Calculated properties

NbO2Cl (space group No. 62) by r2SCAN+rVV10 → static ε_r 21
Ag4PbSI4 (space group P3m1) by HSE06 with spin-orbit coupling → overall uniaxial spin fraction at the conduction band minimum in HSE06 50 %, difference between the minimum direct gap and the fundamental gap (HSE06+SOC) 0.03 eV, ΔE_valley (VBM, HSE06) 0.000 meV
Ba3B2Se6 (space group No. 15) by r2SCAN+rVV10 → calculated electronic band gap 2.3 eV
Ga2Sr3ON2 (space group No. 139) by DFT-r2SCAN → V/N 18 Å³/atom